Simulation summary

## trigonal SnGe4Si (P3m1, trigonal)
r²SCAN+D3(BJ)-ATM results
average volume per atom: 24.0 Å^3/atom

## trigonal Cs2ZrF6(10-10) surface (P-3m1, trigonal), t_film = 21.4 Å
LDA results
EA: 0.74 eV

## orthorhombic Fe3Co2 (Fmmm, orthorhombic)
EAM (force field) results
min. optical phonon freq. at Γ (imag. as negative): 40.98 1/cm

## trigonal TaNbC (P3m1, trigonal), neutral C vacancy, 27-atom supercell, referenced to the pure elements
PBEsol results
defect formation enthalpy ΔH_f: 3.02 eV